Calculated properties

We ran DFT-PBE on Ag4SbAs (P4mm) (-3% uniaxial strain along [100]) and found that its electronic density of states near the Fermi level (within about 0.2 eV) is 0.416 states/eV per atom, its elastic strain energy is 1.598 meV/atom and its longitudinal stress in uniaxial tension (+) or compression (−) is -0.887 GPa. We ran DFT-PBE on La2NiSnO6 (P4/mmm, no. 123) (pressurized to 6 GPa) and found that its electronic density of states near the Fermi level (within about 0.2 eV) is 0.149 states/eV per atom, its electron spin polarization in an energy window around EF is 1.58 % and its largest on-site spin moment is 0.860 μB.